Calculated properties

Within r2SCAN+rVV10, the reaction O-H* + SiH2Me2 → O-SiHMe2* + H2 (first ligand exchange) on hydroxylated monoclinic HfO2(-111), with 2.3 terminal OH and 2.3 bridging OH per nm² (1.31 nm² supercell) is found to have a highest occupied orbital energy E_HOMO of the unreacted slab (vacuum level at zero) of -7.02 eV and a position of the initial slab's lowest empty electronic state relative to E_vac of -2.18 eV.

The reaction O-SiH3* + MeNH2 → O-SiH2(NHMe)* + H2 (co-reactant's ligand exchange; following O-H* + SiH3(NiPr2) → O-SiH3* + HNiPr2; the grafted Si is bonded to one O of the surface) on α-cristobalite SiO2(101) surface with 4.9 single silanol groups/nm² (1.63 nm² supercell) was studied in r2SCAN+rVV10, where its top of the slab's occupied states referenced to vacuum after the step once any gaseous product has left equals -6.62 eV, its E_LUMO of the reacted slab vs. vacuum (any gas-phase product removed) equals -1.17 eV and its difference in surface-normal dipole per cell, reacted surface without any gaseous product minus the step's starting surface (positive towards the vacuum) equals 0.38 e Å.

Within r2SCAN+rVV10, the etch step (*N)3Si(NH2) + HCl(g) → (*N)2SiCl(NH2) + *NH (HCl breaking the Si-N back bond) on β-Si3N4(10-10) with 4.5 NH2 and 4.5 NH per nm² (1.32 nm² cell) is found to have a slab valence band maximum (VBM) including surface states, relative to vacuum, before reaction of -4.84 eV, a lowest unoccupied orbital energy of the initial slab on the absolute vacuum scale of -0.72 eV and a change in surface-normal dipole per cell with products adsorbed vs. the pre-reaction surface (outward positive) of 0.03 e Å.

Within r2SCAN+rVV10, the etch step (*Ge)2(*GeF)GeF + F2(g) → (*Ge)(*GeF)GeF2 + *GeF (F2 breaking the Ge-Ge back bond) on Ge(100)-2×1 with the dangling bond of every dimer atom saturated by one F (1.28 nm² surface cell) (remark: its k-points omit Γ, so the gap may be too wide) is found to have a slab valence band maximum (VBM) including surface states, relative to vacuum, before reaction of -7.30 eV, a lowest unoccupied orbital energy of the initial slab on the absolute vacuum scale of -5.94 eV, a position of the slab's highest occupied electronic level after the step and loss of any gaseous product (vacuum level set to zero) of -7.47 eV and an E_LUMO − E_vac of the slab (after the step, any gaseous product desorbed) of -6.07 eV.

Within r2SCAN+rVV10, the etch step F2(g) → F (on the site's own Si and its neighbour Si) + F (on the site's own Si), with the surface's Si-Si (the named bond) parted (the first reaction of F2 near the Si-Si chain bond of (*Si)(*SiF)SiF2; once the site has reacted with 1 F2) on Si(110) with a single fluorine atom chemisorbed on each first-layer silicon atom (1.25 nm² surface cell) (remark: its k-points omit Γ, so the gap may be too wide) is found to have a slab valence band maximum (VBM) including surface states, relative to vacuum, before reaction of -7.08 eV and a lowest unoccupied orbital energy of the initial slab on the absolute vacuum scale of -5.07 eV.

The etch step *Al + *NH2 + HF(g) → *Al-F + NH3(g) (HF turning NH2 into NH3; once the site has reacted with 2 HF) on bare AlN(10-10) (0.93 nm² cell) was studied in r2SCAN+rVV10, where its slab valence band maximum (VBM) including surface states, relative to vacuum, before reaction equals -6.66 eV, its lowest unoccupied orbital energy of the initial slab on the absolute vacuum scale equals -3.46 eV, its position of the slab's highest occupied electronic level after the step and loss of any gaseous product (vacuum level set to zero) equals -7.04 eV and its E_LUMO − E_vac of the slab (after the step, any gaseous product desorbed) equals -3.83 eV.

Within r2SCAN+rVV10, the etch step (*N)(*O)2Si(NH2) + HF(g) → (*N)(*O)2SiF + NH3(g) (HF replacing NH2, with a neighbouring group of the surface as the proton's relay) on a-Si2N2O slab carrying 1.7 NH2, 3.4 OH and 3.4 NH per nm² of surface (Si site with initial bond lengths Si-O 1.63, 1.64 Å and Si-N 1.71, 1.72 Å, breaking the 1.71 Å bond, 1.18 nm² cell) (remark: one patch of a glass that a learned potential made; one site of one small amorphous model; the surface is metastable, as it has a lower form) is found to have a slab valence band maximum (VBM) including surface states, relative to vacuum, before reaction of -5.58 eV and a lowest unoccupied orbital energy of the initial slab on the absolute vacuum scale of -1.15 eV.

The etch step (*GeH)(*Si)2SiH + H2O2(g) → (*Si)2SiH(OH) + *GeH(OH) (H2O2 breaking the Si-Ge dimer bond) on Si0.5Ge0.5(100)-(2×1), with one H on each dimer atom (at the Si that starts bonded to H at 1.49, Si at 2.35, Si at 2.36 and Ge at 2.46 Å, whose 2.46 Å bond breaks, 1.22 nm² cell) was studied in r2SCAN+rVV10 (remark: its k-points omit Γ, so the gap may be too wide; one random arrangement of the alloy), where its slab valence band maximum (VBM) including surface states, relative to vacuum, before reaction equals -5.06 eV, its lowest unoccupied orbital energy of the initial slab on the absolute vacuum scale equals -3.38 eV, its position of the slab's highest occupied electronic level after the step and loss of any gaseous product (vacuum level set to zero) equals -5.06 eV and its E_LUMO − E_vac of the slab (after the step, any gaseous product desorbed) equals -3.35 eV.

The etch step *YF + *O + HF(g) + HF(g) → *YF-F + *O-H + HF(g) (HF splitting its H-F bond over YF and O, with a second HF as the proton's relay) on fluorinated bixbyite Y2O3(111) slab with a bridging F surface density of 3.1 nm⁻² (at a site with one Y that starts bonded to O at 2.21, O at 2.27, O at 2.30, O at 2.32, O at 2.34 and F at 2.40 Å, 1.94 nm² cell) was studied in r2SCAN+rVV10, where its slab valence band maximum (VBM) including surface states, relative to vacuum, before reaction equals -6.08 eV, its lowest unoccupied orbital energy of the initial slab on the absolute vacuum scale equals -1.84 eV, its position of the slab's highest occupied electronic level after the step and loss of any gaseous product (vacuum level set to zero) equals -6.33 eV and its E_LUMO − E_vac of the slab (after the step, any gaseous product desorbed) equals -2.05 eV.

Within r2SCAN+rVV10, the reaction O-H* + Ti(OMe)4 → O-Ti(OMe)3* + MeOH (first ligand exchange) on hydroxylated α-Al2O3(0001), with 15.3 bridging OH per nm² (1.37 nm² supercell) is found to have a highest occupied orbital energy E_HOMO of the unreacted slab (vacuum level at zero) of -5.57 eV, a position of the initial slab's lowest empty electronic state relative to E_vac of -0.60 eV and a change in outward electric dipole moment per cell on forming the activated complex from the unreacted surface of -0.31 e Å.

The etch step (*C)2(*CH)CH + HF(g) → (*C)2CHF + *CH2 (HF breaking the C-C dimer bond) on mono-H-terminated diamond(100)-(2×1) with one H per dimer atom (1.01 nm² surface cell) was studied in r2SCAN+rVV10 (remark: its k-points omit Γ, so the gap may be too wide), where its slab valence band maximum (VBM) including surface states, relative to vacuum, before reaction equals -4.66 eV and its lowest unoccupied orbital energy of the initial slab on the absolute vacuum scale equals -0.31 eV.

Within r2SCAN+rVV10, the etch step *InCl + HCl(g) → *InCl-Cl + H (on 1 O) (HCl splitting its H-Cl bond; once the site has reacted with 1 HCl) on pristine amorphous InGaZnO4 (initial bonds (Å) of one In at the site: O 1.96, O 2.01, O 2.13, O 2.22, cell area (nm²): 1.16) (remark: one patch of a glass that a learned potential made; the reference surface relaxed to a lower form; the site starts with other ligands than the equation's) is found to have a slab valence band maximum (VBM) including surface states, relative to vacuum, before reaction of -6.98 eV, a lowest unoccupied orbital energy of the initial slab on the absolute vacuum scale of -5.25 eV and a change in surface-normal dipole per cell with products adsorbed vs. the pre-reaction surface (outward positive) of 0.06 e Å.

The etch step *Ge + *OH + HBr(g) → *Ge-Br + H2O(g) (HBr turning OH into H2O; once the site has reacted with 1 HBr) on rutile-structured GeO2 (110) surface without adsorbates (1.07 nm² surface cell) was studied in r2SCAN+rVV10 (remark: sensitive to the slab's thickness), where its slab valence band maximum (VBM) including surface states, relative to vacuum, before reaction equals -7.97 eV, its lowest unoccupied orbital energy of the initial slab on the absolute vacuum scale equals -5.82 eV and its change Δp in the outward component of the cell's electric dipole moment from the starting surface to the activated complex equals 0.11 e Å.

The etch step (*As)2(*AsBr)GaBr → the surface without it + GaBr(g) (GaBr leaving; once the site has reacted with 1 Br2) on adsorbate-free GaAs(110) (1.35 nm² surface cell) was studied in r2SCAN+rVV10 (remark: its k-points omit Γ, so the gap may be too wide), where its slab valence band maximum (VBM) including surface states, relative to vacuum, before reaction equals -5.90 eV, its lowest unoccupied orbital energy of the initial slab on the absolute vacuum scale equals -4.21 eV, its position of the slab's highest occupied electronic level after the step and loss of any gaseous product (vacuum level set to zero) equals -5.62 eV and its E_LUMO − E_vac of the slab (after the step, any gaseous product desorbed) equals -4.21 eV.

Within r2SCAN+rVV10, the etch step *InCl + HCl(g) → *InCl-Cl + H (on 1 As) (HCl splitting its H-Cl bond; once the site has reacted with 1 HCl) on adsorbate-free In0.5Ga0.5As(110) (1.46 nm² surface cell) (remark: its k-points omit Γ, so the gap may be too wide; the alloy is an ordered stand-in) is found to have a slab valence band maximum (VBM) including surface states, relative to vacuum, before reaction of -5.68 eV and a lowest unoccupied orbital energy of the initial slab on the absolute vacuum scale of -4.03 eV.